Calculated properties

At the r²SCAN level, CaTaPd4P4 (space group C2/m, No. 12) shows an avg. NN distance at the Ta site (8 neighbors) of 2.681 Å.

At the GGA-PBE level, Ta2FeNiS2 (space group Pm) shows an avg. NN distance at the Ta site (8 neighbors) of 2.618 Å.

According to GGA-PBEsol, WTa (space group P2_1/m, No. 11) has an avg. NN distance at the Ta site (8 neighbors) of 2.785 Å.

At the GGA-PBEsol level, TaW4 (space group C2/m, No. 12) shows an avg. NN distance at the Ta site (8 neighbors) of 2.760 Å.

At the LDA level, TaMo7 (space group C2/m) shows an avg. NN distance at the Ta site (8 neighbors) of 2.721 Å.